Compound & System & Theory & Remark & log10 of the probability of reaction per gas-surface collision at 250 °C \\
\hline
TiN(111), with a full layer of O in the places of the next N, and H on one O in three, carrying the product of O-H* + MoCl5 → O-MoCl4* + HCl & reaction MoCl4* + H2 → MoHCl3* + HCl, A = 0.93 nm², P = 10 Pa & transition-state theory on r2SCAN+rVV10 & not checked against measurements; a higher saddle may lie on the way; an unconfirmed saddle; from a constrained structure, not a true saddle; the precursor's own reaction is doubtful & -11.1 \\